Simulation summary

According to ωB97M-V//r2SCAN+rVV10, the reaction O-H* + HfCpCl3 → O-Hf(C5H5)Cl2* + HCl (HfCpCl3 = trichloro(cyclopentadienyl)hafnium) on non-crystalline Al₂O₃ with 7.2 surface OH groups per square nanometer (1.11 nm² cell) (remark: r2SCAN+rVV10 missed its lab check on barriers; a higher saddle may lie on the way; a lower path may exist; one patch of a glass that a learned potential made; other bonds change too; the slab has a lower form) has an ETS − E(separated reactants) of -0.88 eV.
According to r2SCAN+rVV10, the reaction RuO4 → RuO4* (in which the surface's Si-N bond parts) at a full inhibitor layer of pivalic acid (bound by tBuCOOH + NH2* → C5H9O2* + NH3; 3.4 per nm²), less one molecule per cell, on amorphous Si₃N₄ with surface densities of 4.3 NH₂ and 4.3 NH per nm² (1.16 nm² cell) (remark: not checked against measurements; from a constrained structure, not a true saddle; its edge-sharing tetrahedra may be unusually reactive; one patch of a glass that a learned potential made; the slab has a lower form) has an ETS − E(separated reactants) of 5.78 eV, a ΔE‡ (from the adsorbed state) of 6.53 eV and a shift of the transition-state energy by the inhibitor, inhibited less uninhibited surface, each at its best site of 5.38 eV.